Computed values

Sn3Si5 in R3m, V(Si)^{×} (site 5 of 5), calculated in a cell of 32 atoms; r²SCAN+rVV10; density of states within about 0.4 eV of the Fermi level: 0.151 states/eV per atom
TiPtSi2 in Pm; r²SCAN+rVV10; density of states within about 0.4 eV of the Fermi level: 0.507 states/eV per atom
Cr3Ir in Pm-3n; r²SCAN+rVV10; density of states within about 0.4 eV of the Fermi level: 1.331 states/eV per atom
NaAg2 in Fd-3m, V(Ag)^{×}, calculated in a cell of 24 atoms; DFT-PBE; density of states within about 0.4 eV of the Fermi level: 0.286 states/eV per atom
ZrTiN2 in R-3m, W substituting for Ti, 1 in 7; DFT-r2SCAN; density of states within about 0.4 eV of the Fermi level: 0.401 states/eV per atom
Nb2FeNiS2 in Pm, Sb substituting for Nb (site 2 of 2), 25% Sb; WC (remark: doubtful); density of states within about 0.4 eV of the Fermi level: 0.696 states/eV per atom
CaPd3O4 in Pm-3n, F(O), 1 out of 16; MS2; density of states within about 0.4 eV of the Fermi level: 0.173 states/eV per atom
TiTaAl6 in P4/mmm, Pb(Al) (next to 8 Al and 4 Ta), 1 out of 24; vdW-DF-cx; density of states within about 0.4 eV of the Fermi level: 0.306 states/eV per atom
LaPd2Sb2 in P4/nmm, O(i)^{×}, calculated in a cell of 30 atoms; AM05; density of states within about 0.4 eV of the Fermi level: 0.422 states/eV per atom
alpha-nickel(II) sulfide (11-20) surface, 6.8 Å slab; DFT-PBE; density of states within about 0.4 eV of the Fermi level: 1.095 states/eV per atom
TaW2MoSe8 in Pmm2, neutral Se vacancy (site 3 of 4), 24-atom cell; GFN1-xTB (tight binding); density of states within about 0.4 eV of the Fermi level: 0.181 states/eV per atom
C14 HfAl2, Hf(Al)^{×} (site 1 of 2), calculated in a cell of 36 atoms; DFT-PBE; density of states within about 0.4 eV of the Fermi level: 0.490 states/eV per atom
Fe2Pt3Pd3 in P4mm, Cu(Fe) (next to 8 Pd and 4 Pt), doped with 25% copper; DFT-r2SCAN; density of states within about 0.4 eV of the Fermi level: 0.760 states/eV per atom; spin polarisation near the Fermi level: -23.70 %; net spin moment of the cell: 14.4 μB; largest spin moment on one atom: 3.516 μB
TiSnS2Se2 in P3m1; PBE+D3(BJ); density of states within about 0.4 eV of the Fermi level: 0.166 states/eV per atom
MgAg6Zn in P4/mmm, Mg(i)^{×}, calculated in a cell of 32 atoms; DFT-PBEsol; density of states within about 0.4 eV of the Fermi level: 0.270 states/eV per atom
NbWCN in Pmm2, Bi(W), doped with 25% bismuth; DFT-PBE; density of states within about 0.4 eV of the Fermi level: 0.266 states/eV per atom
Sn2GeSi in P3m1, P(Si) (next to 1 Ge and 3 Sn), 1 out of 8; DFT-PBEsol; density of states within about 0.4 eV of the Fermi level: 0.184 states/eV per atom
fluorite-type Al2Cu in Fm-3m; DFT (LDA); density of states within about 0.4 eV of the Fermi level: 0.280 states/eV per atom
NbS2, sheet; PW91 (remark: doubtful); density of states within about 0.4 eV of the Fermi level: 0.687 states/eV per atom
Ti3S5Se, V(S)^{×} (site 2 of 5) in a sheet, calculated in a cell of 27 atoms; GFN1-xTB (tight binding); density of states within about 0.4 eV of the Fermi level: 0.604 states/eV per atom
Si2GeC in P-4m2; DFT-PBEsol; density of states within about 0.4 eV of the Fermi level: 0.203 states/eV per atom
Sr2Y2CP2 in P-6m2, neutral C vacancy, 28-atom cell; AM05; density of states within about 0.4 eV of the Fermi level: 0.384 states/eV per atom
IrNiAs in P4/nmm, Cu(Ni), doped with 12.5% copper; revPBE (remark: doubtful: the average over energy may be far from the value at the Fermi level itself, and can even change the other way); density of states within about 0.4 eV of the Fermi level: 0.276 states/eV per atom
Co3NiFe4 in Im-3m; r²SCAN+rVV10; density of states within about 0.4 eV of the Fermi level: 0.659 states/eV per atom; spin polarisation near the Fermi level: -61.19 %; largest spin moment on one atom: 3.086 μB
HfTaNbC3 in Imm2; DFT-PBEsol; density of states within about 0.4 eV of the Fermi level: 0.287 states/eV per atom
Hf2TaC3 in P-3m1, V(Hf)^{×}, calculated in a cell of 24 atoms; LAK; density of states within about 0.4 eV of the Fermi level: 0.236 states/eV per atom
orthorhombic palladium monosilicide; DFT-PBEsol; density of states within about 0.4 eV of the Fermi level: 0.259 states/eV per atom
LuNbSe4 in P-6m2, Ti substituting for Nb, under -1% of biaxial strain in the (0001) plane, 1 in 4; DFT-PBE; density of states within about 0.4 eV of the Fermi level: 0.746 states/eV per atom; largest spin moment on one atom: 0.001 μB
Ta3Nb3S4O4 in Pm; DFT-PBEsol; density of states within about 0.4 eV of the Fermi level: 0.378 states/eV per atom
PtAu in P4/mmm, V(Au)^{×}, calculated in a cell of 32 atoms; DFT-r2SCAN (remark: doubtful); density of states within about 0.4 eV of the Fermi level: 0.787 states/eV per atom
Pt2SSeTe2 in Pm, As substituting for S, 12.5% As; PBE+D3(BJ); density of states within about 0.4 eV of the Fermi level: 0.299 states/eV per atom
fcc indium, Ag(In), 1 out of 27; optB86b-vdW; density of states within about 0.4 eV of the Fermi level: 0.455 states/eV per atom